Calculated properties

Ca2MgIr2Al in Ibam, Mössbauer hyperfine parameters of 193Ir
functional: r2SCAN
quadrupole splitting (Ir): 0.46 mm/s
field gradient Vzz (Ir): 2.78 ×10²¹ V/m²
field gradient's asymmetry (Ir): 0.65